Simulation summary

Task: estimate the MACE-MPA-0+D3(BJ) (machine-learned potential) result for Na2LiBiO4 (sodium lithium bismuth oxide) (Fmmm, #69) (remark: doubtful: the cell and its end members may not have kept one structure).
Answer: Li3BiO4–Na3BiO4 mixing energy (I4/mmm endmembers as reference) 35.27 meV per atom

Task: estimate the r²SCAN result for a neutral vacant molybdenum site in W-Mo-Al compound WMo2Al (P42/mmc, #131) (32-atom supercell).
Answer: DOS within ~0.4 eV of EF 0.501 states/eV per atom

Task: estimate the r²SCAN result for Zr3SiC (Cmcm, #63).
Answer: DOS within ~0.4 eV of EF 0.575 states/eV per atom

Q: What does r2SCAN+D3(BJ) give for Zr3Ti2S10 (P-1)?
A: The a-axis lattice constant is 3.578 Å, the unit-cell edge length b is 6.813 Å and the c is 13.64 Å.

Task: estimate the LDA (VWN) result for a sheet of CaGe2As2 (R-3m, #166) (1 monolayer).
Answer: calculated bandgap energy 0.73 eV

Q: What does vdW-DF3-opt1 give for Sr2Cu3O5 (strontium copper oxide) (Cmmm, #65)?
A: The DOS within ~0.4 eV of EF is 0.261 states/eV per atom.

Q: What does HSE06 give for the (10-10) face of Ba-Au compound BaAu5 (P6/mmm, #191) (16.0 Å thin film) (remark: doubtful: it includes the strain energy of another functional's geometry)?
A: The γ_surf is 0.83 J m-2.

Task: estimate the HSE06+D3(BJ) result for a neutral vacant aluminum site in AlBrI2 (Cm, #8) (36-atom supercell) (remark: doubtful).
Answer: net magnetic moment of the simulation cell (spin only) 1 μB